amorphous SiO2 with 4.1 OH per nm², reaction [C2H3O2]* + HfI4 → I* + [C2H3O2]HfI3 at a full inhibitor layer of acetic acid (bound by AcOH + OH* → C2H3O2* + H2O; 3.4 per nm²), less one molecule per cell,, 1.45 nm² cell | r²SCAN+rVV10 (remark: one patch of a glass that a learned potential made; the slab has a lower form) | Bader charge of the reacting Si atom at the transition state: 3.30 e | Bader charge of the reacting O atom at the transition state: -1.39 e | Bader charge of the reacting Hf atom at the transition state: 2.17 e | Bader charge of the reacting I atom at the transition state: -0.55 e
β-Si3N4(0001) passivated by 6.0 NH2 and 6.0 NH per nm², etch step (*N)2(*NH)SiF + HF(g) + HF(g) → (*N)(*NH)SiF2 + *NH + HF(g) (HF breaking the Si-N back bond (to *N), with a second HF as the proton's relay), 1.50 nm^2 surface supercell | r²SCAN+rVV10 (remark: the saddle covers only part of the step) | Bader charge of the reacting Si atom at the transition state: 3.27 e | Bader charge of the reacting N atom at the transition state: -1.94 e
bare Mo(110) slab, reaction SiMe3(NEt2) → SiMe3* + NEt2* (SiMe3(NEt2) = (diethylamino)trimethylsilane), simulation cell cross-section 1.12 nm² | r²SCAN+rVV10 | Bader charge of the reacting Si atom at the transition state: 2.01 e | Bader charge of the reacting N atom at the transition state: -1.18 e